crystal & system & theory & remark & nuclear quadrupole coupling constant C_Q of ⁶⁷Zn [MHz] \\
\hline
InGaZnO$_4$ (amorphous) & Zn atom (bonded to 5 O; to 4 O without the defect; 3.09 Å from the defect) at interstitial H (charge -1; as a hydroxyl; nearest metals Ga at 2.5 Å, Ga at 2.5 Å, Ga at 2.8 Å, Ga at 2.9 Å and In at 3.0 Å) & HSE06 on r2SCAN geometries & such values missed their lab check; a learned potential made the glass; metals trap two of the electrons, and in HSE06 such forms are almost never as stable as charge +1; includes a lasting rearrangement of the glass & 16.9 \\